DFT results

Compound & Symmetry & System & Functional & Remark & Result \\
\hline
V$_{2}$S$_{3}$ (vanadium(III) sulfide) & No. 167 & (10$\bar{1}$1) slab, 9.3 Å slab & GGA-PBEsol & - & average nearest-neighbor distance ⟨d$_{NN}$⟩ 2.240 Å; height difference between the highest and lowest nuclei in the film 10.09 Å; minimum distance between any two atoms 2.134 Å \\
(10$\bar{1}$0) TiMn$_{2}$O$_{6}$ surface & No. 162 & 12.4 Å slab & HSE06 & not the ground state & VBM depth below vacuum 6.69 eV \\